Calculated properties

TiN [Fm-3m], Ar at a vacancy trap on the N sublattice, Ar coordinated by 6 Ti and 12 N, vacancy formation energy included, Ar referenced to Ar gas and removed N to elemental N by RPBE on rescaled r2SCAN geometries (remark: not checked against measurements) => E_sol (no ZPE) 10.47 eV, solution energy including r2SCAN zero-point energy 10.52 eV
amorphous In-Ga-Zn oxide (In:Ga:Zn = 5:1:6), Zn atom (bonded to 4 O at 1.96 to 2.02 Å), defect-free, quenched sample 3 by r2SCAN with semicore states (remark: such values missed their lab check; a learned potential made the glass; the sign means little, as η is near 1) => ⁶⁷Zn NQCC (C_Q) 14.8 MHz
zinc-blende Si0.5Ge0.5 [F-43m], defect pair of a Si-site vacancy and a F interstitial defect (V_Si–F_i), ordered alloy, total magnetic moment 2 μB for q = -1 and 1 μB for q = -2 by HSE06 (remark: the same atoms are lower as another defect; the spin is unsure) => charge-state transition level (-1/-2) referenced to the VBM 1.02 eV, charge-state transition level (-1/-2) under the CBM 0.07 eV
w-AlN, H interstitial defect (H_i), overall spin moment 0 μB when the defect charge is +1, 1 μB when it is 0, metastable arrangement when it is +1 by r2SCAN (remark: one charge is never the lowest (negative U); this method missed its lab check) => charge-state transition level (+1/0) referenced to the VBM 3.23 eV, charge-state transition level (+1/0) under the CBM 1.67 eV
peroxide defect (q = +2) formed by hole self-trapping in amorphous In-Ga oxide with In:Ga = 1:2, on atoms within a few Å of an O site at the VBM, initial O–Ga bond lengths 1.85, 1.89 and 1.92 Å, EF at the CBM, relative to the pristine film by DD-PBE0 (remark: a learned potential made the glass; not checked against measurements, and a related check on crystals missed; one site in one model) => defect formation energy E^f[X^q] for q = +2 4.41 eV
4H-SiC [P63mc], Be on C's site, 4H polytype, quasi-cubic (k) C site, charge -2, no free-carrier scattering, 1e20 defects/cm³, averaged over directions by HSE06 (partly with r2SCAN force constants) + T-matrix and Boltzmann transport (remark: the same calculation in r2SCAN missed its lab check on dopants that give free carriers; the defect's scattering is probably a little low; the change in the bonds probably reaches beyond the atoms calculated) => reduction in lattice thermal conductivity at 300 K 38 %, additional thermal resistivity at 300 K 1.3 m K/kW
bare rutile SnO2(110), recoil ejection of O from the surface, one trajectory with 6.169 eV imparted along the outward normal to the topmost atom, O, held to the surface by 2 O-Sn bonds, 1.29 nm² surface cell at 0 K by r2SCAN molecular dynamics => pull-back force on O at 6.53 fs 4.99 eV/Å, pull-back force on O at 14.99 fs 2.75 eV/Å, pull-back force on O at 26.75 fs 1.69 eV/Å, pull-back force on O at 40.36 fs 0.77 eV/Å, pull-back force on O at 61.36 fs 0.19 eV/Å
bare (110) face of tungsten, reaction HfCp2Me2 → Hf(C5H5)2Me* + Me* (HfCp2Me2 = bis(cyclopentadienyl)dimethylhafnium) at a full inhibitor layer of (dimethylamino)trimethylsilane (bound by SiMe3(NMe2) → SiC5H14N* + ½ H2; 2.0 per nm²), 1.48 nm² surface unit cell, gas-phase pressure of 10 Pa by transition-state theory on r2SCAN+rVV10 (remark: not checked against measurements; a product has no bond to the surface, and might desorb; the inhibitors move aside, over an unknown barrier; the product can fall back, so it assumes a further step that takes 1 s; with estimated vibrations) => log10 of the net turnover frequency in s⁻¹ at 150 °C, neglecting competing reactions -18.0, log10 of the net turnover frequency in s⁻¹ at 250 °C, neglecting competing reactions -15.3, log10 of the net turnover frequency in s⁻¹ at 350 °C, neglecting competing reactions -14.7